Calculated properties

r²SCAN+rVV10 predicts that K₄CdSb₂ in R-3m, No. 166 has an energy of formation of -0.53 eV per atom. r²SCAN gives BaPdBr6 in R-3 an energy of formation of -1.12 eV per atom.